Calculated properties

We ran GGA-PBE on Mn2WSi (manganese tungsten silicide) in Fm-3m, no. 225 and found that its net magnetization is 0.00 Bohr magnetons per atom.
We ran r²SCAN+U on CsFeCr2O8 (cesium iron chromium oxide) in C2/m, no. 12 and found that its net magnetization is 0.00 Bohr magnetons per atom.
When Gd2CuSb2 (gadolinium copper antimonide) in P6_3/mmc, no. 194 is calculated with r²SCAN, the net magnetization is 0.00 Bohr magnetons per atom.
When Pb2MnF6 (lead manganese fluoride) in Imm2, no. 44 is calculated with r²SCAN+U, the net magnetization is 0.00 Bohr magnetons per atom.
We ran r²SCAN+rVV10 on Li6Si2O7 in P-42_1m, no. 113 and found that its net magnetization is 0.00 Bohr magnetons per atom.
We ran r²SCAN on Nd6O8(O2) in C2/m, no. 12 (remark: 4f moments left out) and found that its net magnetization is 0.00 Bohr magnetons per atom.
When β-NiZn in Pm-3m, no. 221 is calculated with r²SCAN, the net magnetization is 0.10 Bohr magnetons per atom.
When Ac4P2H2TeS in R3m, no. 160 is calculated with optB86b-vdW, the net magnetization is 0.00 Bohr magnetons per atom.
When K2BaWO5 in P4/n is calculated with GGA-PBE, the net magnetization is 0.00 Bohr magnetons per atom.
We ran r²SCAN on KEuOs4P4 (potassium europium osmium phosphide) in P4/mmm, no. 123 and found that its net magnetization is 0.68 Bohr magnetons per atom.
When Fe11Co3Pd2 intermetallic in Pm-3m, no. 221 is calculated with r²SCAN, the net magnetization is 2.38 Bohr magnetons per atom.
When SrCaPt in Pnma is calculated with r²SCAN, the net magnetization is 0.00 Bohr magnetons per atom.
When YTa2Si2 (yttrium tantalum silicide) in P4/mbm, no. 127 is calculated with GGA-PBE, the net magnetization is 0.00 Bohr magnetons per atom.
When K2PtSe2 (potassium platinum selenide) in Immm, no. 71 is calculated with HSE, the net magnetization is 0.00 Bohr magnetons per atom.
When GeTeSe in Cc, no. 9 is calculated with r²SCAN+rVV10, the net magnetization is 0.00 Bohr magnetons per atom.
When CaYb2WO6 in P21/c is calculated with GGA-PBE, the net magnetization is 0.00 Bohr magnetons per atom.